DFT results

crystal & symmetry & case & theory & remark & result \\
\hline
Ti$_2$In$_2$C (titanium indium carbide) & No. 166 & - & r2SCAN & - & formation enthalpy -0.60 eV/atom \\
La-Rh-Bi compound La$_6$RhBi$_2$ & No. 189 & - & r²SCAN+rVV10 & - & nearest-neighbour La–Rh distance 2.97 angstrom; nearest-neighbour La–Bi distance 3.41 angstrom \\
Hf-Cu compound HfCu$_3$ & No. 59 & - & r2SCAN & - & ω$_p$ 4.40 eV; rms Fermi velocity ⟨v_F²⟩^(1/2) 4.60 ×10⁵ m/s; λ × ρ$_0$ 12.3 ×10⁻¹⁶ Ω m²; minimum plasma energy ħω_p 3.82 eV; maximum Drude plasma frequency 5.29 eV; product of resistivity and electron mean free path along the most favourable axis 8.36 ×10⁻¹⁶ Ω m² \\
CP$_3$Se$_3$Y$_8$ & No. 166 & - & r2SCAN & - & density of electronic states at ε$_F$ 0.44 per eV per atom \\
NdOPZn & No. 166 & - & r2SCAN & - & O 2p PDOS per atom integrated over occupied states 4.8; O 2p-band center vs. VBM (occupied states) -4.08 eV \\
B$_2$CaO$_6$Pu & No. 148 & - & HSE06 & - & calculated E$_g$ 3.27 eV \\
Zr$_2$RuPtSb$_2$ (zirconium ruthenium platinum antimonide) & No. 122 & 99Ru Mössbauer spectrum & r2SCAN & - & chemical isomer shift of Ru relative to ruthenium metal -0.35 mm/s; Ru quadrupole coupling constant 0.04 mm/s; Ru-site V$_{zz}$ 0.55 ×10²¹ V/m²; asymmetry parameter of the electric field gradient at Ru 0.00 \\
Ag$_2$F$_2$SeSr$_2$Te & No. 99 & - & r2SCAN & - & formation enthalpy -2.21 eV/atom \\
Na$_3$Zn$_2$O$_4$ (sodium zinc oxide) & No. 58 & - & r2SCAN & - & volume 12.3 Å3/atom \\
Cs$_2$LiRuH$_6$ (cesium lithium ruthenium hydride) & No. 164 & - & r2SCAN & - & energy above the ground-state hull 52 meV per atom; cohesive energy 2.63 eV/atom; volumetric mass density 3.66 g/cc \\
ε-Fe$_2$N & - & - & r2SCAN & - & Fe 3d PDOS per atom integrated over occupied states 6.5; occupied Fe 3d band centre relative to E$_F$ -3.45 eV; N 2p PDOS per atom integrated over occupied states 4.4; occupied N 2p band centre relative to E$_F$ -6.59 eV \\
Y-Ru-Zn compound Y$_3$Ru$_2$Zn$_9$ & No. 71 & - & r2SCAN & - & C$_{11}$ 175 GPa; C$_{12}$ 52.2 GPa; C$_{13}$ 72.4 GPa; C$_{22}$ 136 GPa; C$_{23}$ 72.0 GPa; C$_{33}$ 138 GPa \\
AcO$_4$RbSi & No. 11 & - & r2SCAN & - & mean Bader basin volume V$_{Bader}$ of Rb 28.0 Å^3; mean Bader basin volume V$_{Bader}$ of Ac 22.1 Å^3; mean Bader basin volume V$_{Bader}$ of Si 2.8 Å^3; mean Bader basin volume V$_{Bader}$ of O 18.1 Å^3 \\
ordered Zr$_{0.5}$Ti$_{1.5}$Pd & No. 99 & - & r2SCAN & - & reflectance at a wavelength of 450 nm 60 %; reflectance at a wavelength of 550 nm 63 %; reflectance at a wavelength of 633 nm 65 %; reflectance at a wavelength of 650 nm 65 % \\
HfTi2Ni2Pd2As4 & Pm & - & r2SCAN & - & C$_{11}$ 197 GPa; C$_{12}$ 108 GPa; C$_{13}$ 95.2 GPa; C$_{22}$ 218 GPa; C$_{23}$ 114 GPa; C$_{33}$ 258 GPa \\
La6Mg23As & Fm-3m & - & r2SCAN & - & reflectance at a wavelength of 450 nm 59 %; reflectance at a wavelength of 550 nm 68 %; reflectance at a wavelength of 633 nm 70 %; reflectance at a wavelength of 650 nm 70 % \\
rorisite (CaClF) & No. 129 & - & r2SCAN & - & bulk modulus K 56 GPa \\
Pd8GeBi2 & Immm & - & r2SCAN & - & width of the hyperbolic region 0.00 eV; average interband ε₂ between 800 and 2500 nm 36 \\
Br$_4$Cs$_2$I$_2$Re & No. 139 & - & r²SCAN+rVV10 & - & VB1–VB2 splitting in the spin channel of the VBM 0.00 eV \\
K$_3$Pm$_3$ThSe$_8$ (potassium promethium thorium selenide) & No. 166 & - & r²SCAN+rVV10 & 4f levels left out & energy above the ground-state hull 24 meV per atom; volumetric mass density 4.88 g/cc; formation energy with SOC -2.007 eV/atom \\
Sr-Mg-Ag compound Sr$_2$MgAg & No. 123 & - & r2SCAN & - & reflectance at a wavelength of 450 nm 59 %; reflectance at a wavelength of 550 nm 49 %; reflectance at a wavelength of 633 nm 41 %; reflectance at a wavelength of 650 nm 41 % \\
C30H32N6NiO4P2S4 & P-1 & - & r²SCAN+rVV10 & - & avg. Bader charge (S) -0.95 e \\
Rb$_2$Bi$_2$O$_5$ (rubidium bismuth oxide) & No. 1 & - & r2SCAN & - & energy separation between the two highest valence bands 0.37 eV \\
Ho-Ni-Ga compound HoNiGa & No. 62 & - & r2SCAN & - & nearest-neighbour Ni–Ga distance 2.47 angstrom; nearest-neighbour Ho–Ni distance 2.80 angstrom \\
Mg$_2$NiGe$_2$ (magnesium nickel germanide) & No. 12 & - & r2SCAN & - & avg. Bader charge (Mg) 1.61 e; avg. Bader charge (Ni) -0.79 e; avg. Bader charge (Ge) -1.21 e \\
Sr$_4$GaAs$_4$ (strontium gallium arsenide) & No. 137 & - & r²SCAN+rVV10 & - & 400–700 nm absorption cross section per volume of a sphere in water in the small-particle limit 7.6 μm²/μm³; 700–1350 nm absorption cross section per volume of a sphere in water in the small-particle limit 7.0 μm²/μm³ \\
C5H6CdCl3N3O2 & C2/c & - & r²SCAN+rVV10 shifted to the HSE06 gap & - & refractive index n for 589 nm light polarised at 34° to the c axis 1.61; refractive index n along [010] at λ = 589 nm 1.97; n (λ = 589 nm, E at 28° to a) 2.07 \\
CrSnTaO$_6$ (chromium tin tantalum oxide) & No. 163 & - & r²SCAN+U & - & hole effective mass in the ab plane 7.3 m_e; hole effective mass along [001] 3.8 m_e \\
Ba$_2$Zn$_4$SnGe$_3$ (barium zinc tin germanide) & No. 115 & 119Sn Mössbauer spectrum & r2SCAN & - & δ$_{IS}$ (Sn, rel. to CaSnO$_3$ or SnO$_2$) 2.17 mm/s; tin quadrupole splitting Δ 1.72 mm/s; Sn-site V$_{zz}$ -20.8 ×10²¹ V/m²; asymmetry parameter of the electric field gradient at Sn 0.00 \\
BCl$_4$Dy$_2$IY$_2$ & No. 12 & - & r²SCAN+rVV10 & - & D(E$_F$) with spin-orbit interaction 0.37 per eV per atom \\
Sr-Mg-Ni compound SrMg$_2$Ni$_2$ & No. 139 & - & r2SCAN & - & bulk modulus K 56 GPa \\
Ti7Co3 & P63mc & - & r2SCAN & - & nearest-neighbour Ti–Co distance 2.36 angstrom \\